F_O in amorphous Ga-Zn oxide (Ga:Zn = 2:1), total charge +1, fluoride configuration, F bonded 1.98 Å from one Ga and 1.98 Å from another by r2SCAN meta-GGA (remark: a learned potential made the glass) -> highest harmonic wavenumber of the defect's atoms, with the host held 366 cm-1, Bader charge of that F -0.79 e
second reaction intermediate (IM2) in the aqueous-phase Si–O scission of the SiO2 model cluster Si(OSiH3)3-OSiH3 by H3PO4, 3 further explicit waters, etchant at 1 mol/L, associative path; at this point: adduct by B3LYP-D4/C-PCM -> Si-O distance (bond to the leaving group) 1.948 Å
gaseous CrS2, name: chromium disulfide by ωB97X-D3(BJ) -> harmonic wavenumber (mode 1 of 3 in ascending order) 104 cm-1, harmonic wavenumber (mode 2 of 3 in ascending order) 294 cm-1, harmonic wavenumber (mode 3 of 3 in ascending order) 396 cm-1
amorphous SiO2 with 4.1 OH per nm², reaction O-[C4H12NSi]* + Hf(MeCp)2Me2 → O-Hf(MeCp)2Me* + [C4H12NSi]Me (Hf(MeCp)2Me2 = dimethylbis(methylcyclopentadienyl)hafnium) at a full inhibitor layer of bis(dimethylamino)dimethylsilane (bound by SiMe2(NMe2)2 + H* → SiC4H12N* + C2H7N; 2.1 per nm²), less one molecule per cell,, 1.45 nm² cell by r²SCAN+rVV10 (remark: not checked against measurements; one patch of a glass that a learned potential made; the reference layer relaxed to a lower form; the slab has a lower form) -> reaction energy (from the separated reactants to the adsorbed products) 0.18 eV, reaction energy (from the separated reactants to the separated products) -0.38 eV
monoclinic ZrO2 (space group P2_1/c, monoclinic), O-site C, charge +1, spin 1/2, on the O site with 3 Zr at a mean 2.09 Å, about C1 symmetry, nucleus: O with 4 Zr at 2.16 to 2.29 Å, 2.65 Å from the atom with the most spin by HSE06 hybrid DFT (remark: this charge is never the stable one) -> isotropic ¹⁷O hyperfine coupling a -9.96 MHz, axial ¹⁷O hyperfine coupling b (A∥ = a + 2b) -4.41 MHz, quadrupole coupling eQVzz/h of ¹⁷O -0.99 MHz, field-gradient asymmetry η 0.39, net spin on the atom (in its Voronoi cell) 0.027 electrons, net s spin on the atom (in its PAW sphere) 0.001 electrons
elementary step (CH3)2NNH2* → CH3N(CH2)NH2* + H* on F-covered Ir(111) with 11.6 preadsorbed F atoms per nm², slab cell with a surface area of 1.03 nm² by harmonic transition-state theory on optB88-vdW//rev-vdW-DF2 (remark: the same calculation in rev-vdW-DF2 missed its lab check on clean surfaces' barriers; may be too fast, as any rise to the separated fragments isn't counted) -> log10 of the forward rate constant in s⁻¹ (200 °C) 8.7, log10 of the forward rate constant in s⁻¹ (300 °C) 9.5, log10 of the forward rate constant in s⁻¹ (400 °C) 10.0
interstitial H in amorphous InGaZnO4 of low density (5.24 g/cm³), mean over 4 sites with 1 In + 1 Zn around the site by HSE06 hybrid DFT (remark: a learned potential made the glass; probably too shallow; leaves out levels buried in the valence band) -> filled Kohn-Sham level of H relative to the conduction band minimum (charge -1) -1.93 eV
hydroxylated α-Al2O3(0001) surface with 15.3 bridging OH groups per nm², loss peak (mostly the O-H stretch of OH bonded to two Al) in the infrared difference spectrum (after less before, reacting groups only, field normal to the surface, 20 cm-1 line width) of the step O-H* + O-MoF5* → (O)2MoF4* + HF (earlier: MoF6 binds at O-H and loses F as HF), 1.4 nm² per periodic cell by r²SCAN+rVV10 (remark: such values missed their lab check in r2SCAN+rVV10; the product may have lower forms) -> harmonic wavenumber 3858 cm-1